crystal, system, functional, remark, ΔE of dissociation at 0 K [eV]
formation of the O⁺ fragment ion from gaseous OsO2F2⁺ by neutral loss of OsOF2, -, ωB97M-V//ωB97X-D3(BJ), not checked against measurements, 7.61
formation of the I⁺ fragment ion from gaseous BBrI⁺ by neutral loss of BBr, -, ωB97M-V//ωB97X-D3(BJ), not checked against measurements, 5.26
the gas-phase dissociation InF2Br⁻ → InF2 + Br⁻, -, ωB97M-V//ωB97X-D3(BJ), not checked against measurements, 2.27
dissociation of rearranged PS2⁺ into PS⁺ and S in the gas phase, -, ωB97M-V//ωB97X-D3(BJ), not checked against measurements, 2.66
gas-phase dissociation GeHMeCl2⁻ → GeHMeCl⁻ + Cl, -, ωB97M-V//ωB97X-D3(BJ), not checked against measurements, 2.83
the gas-phase dissociation GeH2Me2⁺ → GeHMe2⁺ + H, -, ωB97M-V//ωB97X-D3(BJ), not checked against measurements, 0.68
gas-phase dissociation Co(MeCp)2⁻ → Co(MeCp)⁻ + MeCp, -, ωB97M-V//ωB97X-D3(BJ), not checked against measurements, 3.71
gas-phase fragmentation reaction [MoO(NH2)2]⁺ → [NH2]⁺ + MoO(NH2), -, ωB97M-V//ωB97X-D3(BJ), not checked against measurements, 7.67
the gas-phase dissociation SbClBr2⁻ → SbClBr⁻ + Br, -, ωB97M-V//ωB97X-D3(BJ), not checked against measurements; a ground state's spin is unsure, 2.80
OH⁺ + Os dissociation channel of gaseous Os(OH)⁺, -, ωB97M-V//ωB97X-D3(BJ), "not checked against measurements; includes a large, rough spin-orbit shift", 8.17
the gas-phase dissociation InHF2⁻ → InF2 + H⁻, -, ωB97M-V//ωB97X-D3(BJ), not checked against measurements, 3.68
gas-phase dissociation SiF4(thf)⁻ (in loosely held pieces) → SiF3(thf) + F⁻, thf: tetrahydrofuran, ωB97M-V//ωB97X-D3(BJ), not checked against measurements; the ion is at best metastable; a dipole-bound anion wouldn't show in this basis, 3.27
the gas-phase dissociation Ni(dmap)⁺ → Ni + dmap⁺ (rearranged), dmap: 1-dimethylamino-2-propoxo, ωB97M-V//ωB97X-D3(BJ), not checked against measurements; the double hybrid and the other functionals disagree, 2.09
gas-phase dissociation HfCl3(OPh)⁻ → HfCl2(OPh) + Cl⁻, -, ωB97M-V//ωB97X-D3(BJ), not checked against measurements, 2.64
the gas-phase dissociation MgI(OH)⁻ → Mg(OH)⁻ + I, -, ωB97M-V//ωB97X-D3(BJ), not checked against measurements, 2.99
gas-phase dissociation RhCp2⁻ → RhCp⁻ + Cp, -, ωB97M-V//ωB97X-D3(BJ), not checked against measurements, 3.53
the gas-phase dissociation Co(CO)2(NO)(OH2)⁺ → Co(CO)2(NO) + H2O⁺, -, ωB97M-V//ωB97X-D3(BJ), not checked against measurements; spin-contaminated, 6.31
gas-phase dissociation i-C4H10⁺ → iPr⁺ + CH3, parent molecule: isobutane, ωB97M-V//ωB97X-D3(BJ), not checked against measurements, 0.70
removal of one neutral oxygen atom from gaseous AsOCl3⁻ to leave AsCl3⁻, -, ωB97M-V//ωB97X-D3(BJ), not checked against measurements, 3.92
removal of one neutral fluorine atom from gaseous NiF2⁻ to leave NiF⁻, -, ωB97M-V//ωB97X-D3(BJ), not checked against measurements; a ground state's spin is unsure; an electronic state is unsure, 5.81
the gas-phase dissociation SiO2⁺ → SiO⁺ + O, -, ωB97M-V//ωB97X-D3(BJ), not checked against measurements, 3.17
gas-phase dissociation AlCpH⁺ → AlCp + H⁺, -, ωB97M-V//ωB97X-D3(BJ), not checked against measurements, 9.25
the gas-phase dissociation SiH2(NH2)⁺ → SiH(NH2) + H⁺, -, ωB97M-V//ωB97X-D3(BJ), not checked against measurements, 8.93
formation of the H⁺ fragment ion from gaseous CHF2Br⁺ by neutral loss of CF2Br, -, ωB97M-V//ωB97X-D3(BJ), not checked against measurements, 6.84